First-principles data

Formula  Symmetry  System  Functional  Remark  Result
Pt2CdB  P-3m1  -  DFT-HSE06  without LO-TO splitting  highest-frequency Γ mode without LO–TO splitting 480 1/cm
Sb4AlP4As  I-4m2  -  DFT-PBEsol  -  ΔHf 0.22 eV atom⁻¹
MgScTi  P3m1  -  PBEsol+DMFT  -  calculated electronic band gap 0.00 eV
GaAsO4  Cmmm  -  SevenNet-0 (machine-learned potential)  -  lowest optical phonon frequency at Γ (imaginary shown as negative) 124.5 1/cm
Zr6MnIn2  P-62m  -  PBEsol+DMFT  -  calculated electronic band gap 0.00 eV
Ti3Zn2Si  P4/mmm  -  PET-OMat-S (machine-learned potential)  -  lowest optical phonon frequency at Γ (imaginary shown as negative) 98.65 1/cm
K2PdF3Cl  Amm2  -  DFT-PBEsol  doubtful  conduction-band effective mass 1.63 m_0
NiFe  Cmmm  -  DFT-r2SCAN  without LO-TO splitting  highest-frequency Γ mode without LO–TO splitting 297 1/cm
TaIr  P4/mmm  -  SCAN  -  ΔHf -0.73 eV atom⁻¹
Hg2Mg2STe2Se  Amm2  -  DFT-PBEsol  -  bulk modulus B 44 GPa
Co4Pt2Ni2AlSi3  Fmm2  -  DFT-PBEsol  -  average distance from Al to its 8 nearest neighbors 2.381 Å
Fe2Co  Cmmm  -  WC  doubtful: it includes the strain energy of another functional's geometry  ΔHf -0.05 eV atom⁻¹
CaAu4Sb2  R-3m  -  PET-OMAD-S (machine-learned potential)  without LO-TO splitting  highest-frequency Γ mode without LO–TO splitting 174 1/cm
ZrMo2O8  P-3m1  -  HSE06+D3(BJ)  -  calculated minimum direct energy gap 4.816 eV
Pt2NiIn  P4/mmm  -  DFT-HSE06  -  magnetic moment 0.31 μ_B/atom
GaBrI2  Cm  -  r²SCAN+D3(BJ)  -  conduction-band effective mass 0.48 m_0
B1 ZrN  -  (111)-plane biaxial strain: +1.5%  r²SCAN+D3(BJ)  -  in-plane ρ0 × λ (⊥ c) 6.763 10⁻¹⁶ Ω m²; ρ0λ along c 6.822 10⁻¹⁶ Ω m²; strain energy per atom 7.260 meV/atom; average in-plane stress (tensile positive) 6.507 GPa
Cd3Zn5S5Se3  P3m1  with the lattice vectors of Mg3Zn5S5Se3  DFT-PBEsol  without LO-TO splitting  highest-frequency Γ mode without LO–TO splitting 349 1/cm
Sn7Si  R3m  (11-20)-plane biaxial strain: -0.75%  DFT-r2SCAN  -  atomic volume 32.9 A^3/atom
VCuSe2  P6_3mc  -  DFT-r2SCAN  -  ΔHf -0.53 eV atom⁻¹
AuGaSTe  Cc  -  MACE-MPA-0+D3(BJ) (machine-learned potential)  -  lowest optical phonon frequency at Γ (imaginary shown as negative) 35.17 1/cm
Ca2Pd  I4/mmm  -  SevenNet-0 (machine-learned potential)  -  elastic stiffness constant C44 10.86 GPa; ν_VRH 0.292; polycrystalline longitudinal sound velocity 3.510 km/s; polycrystalline transverse sound velocity 1.903 km/s; Debye temperature ΘD from the average sound velocity 206.6 K
Si3GeSn2  I-4m2  (001)-plane biaxial strain: +1%  PET-OMat-S (machine-learned potential)  -  strain energy per atom 1.606 meV/atom; average in-plane stress (tensile positive) 0.987 GPa
Ti3Ir2CoAl3  P-62m  -  DFT (LDA)  -  atomic volume 14.1 A^3/atom